PET-OMat-S (machine-learned potential) predicts that ordered ZrTa0.5Nb0.5Ni2Ge4 (space group I4mm) has a formation energy of -0.45 eV/atom.
SCAN+rVV10 gives NbSn2PtTe7Se (space group Pm) a formation energy of -0.24 eV/atom.